Calculations on near-interfacial O_i defect in an a-SiO$_2$/a-InGaZnO$_4$ stack (depth of 1.8 Å in amorphous SiO$_2$ from interface 1, 2 Si neighbor(s) in charge state +2, 2 Si neighbor(s) in charge state -2) with HSE06 hybrid DFT (remark: one site in one model; a metastable level; this method missed its lab check) yield an ε(0/-1) − E$_{VBM}$, a-InGaZnO$_4$ of 2.25 eV, an energy from the 0/-1 transition level up to the amorphous InGaZnO$_4$ CBM of 0.37 eV, an ε(0/-1) − E$_{VBM}$, a-SiO$_2$ of 2.76 eV, an energy from the 0/-1 transition level up to the amorphous SiO$_2$ CBM of 4.72 eV, an ε(-1/-2) − E$_{VBM}$, a-InGaZnO$_4$ of 2.19 eV and an energy from the -1/-2 transition level up to the amorphous InGaZnO$_4$ CBM of 0.44 eV.